IrCoSi4 (#166) / DFT (PBE) / density of states within about 0.4 eV of the Fermi energy 0.340 states/eV per atom
SnSiGe2 (#160), boron at the silicon position, 1-in-7 replacement / optB86b-vdW / density of states within about 0.4 eV of the Fermi energy 0.125 states/eV per atom
RuCu2Al6 (#164), neutral ruthenium-site vacancy, 36-site supercell / DFT (r2SCAN) / density of states within about 0.4 eV of the Fermi energy 0.343 states/eV per atom
kotulskite (PdTe) (#194) / DFT (PBEsol) / density of states within about 0.4 eV of the Fermi energy 0.503 states/eV per atom
TaWAl10 (#149), neutral aluminum-site vacancy (site 1 of 5), 36-site supercell / PW91 (remark: doubtful) / density of states within about 0.4 eV of the Fermi energy 0.386 states/eV per atom
Mg4AlSb (R-3m), neutral Sb vacancy, 24-atom cell / SCAN (remark: doubtful) / density of states within about 0.4 eV of the Fermi energy 0.290 states/eV per atom
SrHfSb2 (#166), silicon at the antimony position, 1-in-14 replacement / DFT (PBEsol) / density of states within about 0.4 eV of the Fermi energy 0.276 states/eV per atom
LiRuGa2 (#225), silver at the lithium position, 1-in-8 replacement / DFT (LDA) / density of states within about 0.4 eV of the Fermi energy 0.408 states/eV per atom
IrNiSi4 (C2/m) / DFT (LDA) / density of states within about 0.4 eV of the Fermi energy 0.244 states/eV per atom
Ti2SiGe (#47) / DFT (PBE) / density of states within about 0.4 eV of the Fermi energy 0.662 states/eV per atom
A15 Ta3Sb, silicon at the antimony position, 1-in-8 replacement / DFT (PBE) / density of states within about 0.4 eV of the Fermi energy 0.523 states/eV per atom
pyrite-type RhTe2 / AM05 / density of states within about 0.4 eV of the Fermi energy 0.636 states/eV per atom
hexagonal close-packed Al, neutral vacancy, 48-site supercell / DFT (LDA) (remark: doubtful) / density of states within about 0.4 eV of the Fermi energy 0.430 states/eV per atom
TaS2, sheet / DFT (r2SCAN) / density of states within about 0.4 eV of the Fermi energy 0.427 states/eV per atom
HfTiSi2 (#11), tungsten at the hafnium position, W doping level: 12.5% / DFT (PBEsol) / density of states within about 0.4 eV of the Fermi energy 0.383 states/eV per atom
Ti4InAlC2 (#187), neutral titanium-site vacancy (site 2 of 2), 32-site supercell / RPBE / density of states within about 0.4 eV of the Fermi energy 0.524 states/eV per atom
BaPd2SbBi (#25), gold at the palladium position (site 1 of 4), Au doping level: 12.5% / DFT (PBE) / density of states within about 0.4 eV of the Fermi energy 0.503 states/eV per atom
MnP-type PdGe (Pnma) / WC / density of states within about 0.4 eV of the Fermi energy 0.274 states/eV per atom
Nb2W2Al11Zn (#71), middle pair / r2SCAN+SOC / density of states within about 0.4 eV of the Fermi energy 0.232 states/eV per atom
SnGe (#156) / DFT (r2SCAN) / density of states within about 0.4 eV of the Fermi energy 0.116 states/eV per atom
Zr4As5P3 (#6) / DFT (PBEsol) / density of states within about 0.4 eV of the Fermi energy 0.185 states/eV per atom / mixing energy relative to ZrAs2 and ZrP2 in the Pnma structure 12.29 meV/atom
In2GaSb3 (#156), lead at the indium position (site 1 of 2), 1-in-8 replacement / DFT (PBE) / density of states within about 0.4 eV of the Fermi energy 0.131 states/eV per atom
ZrNbC2 (#166), neutral zirconium-site vacancy, 28-site supercell / DFT (r2SCAN) / density of states within about 0.4 eV of the Fermi energy 0.231 states/eV per atom
Co3NiAg4Cu8 (#156) / DFT (PBEsol) / density of states within about 0.4 eV of the Fermi energy 0.741 states/eV per atom / spin polarisation in the vicinity of the Fermi level -50.44 % / max. atomic spin moment ms 1.664 μB / mixing energy relative to CoAgCu2 and NiAgCu2 in the P3m1 structure 6.601 meV/atom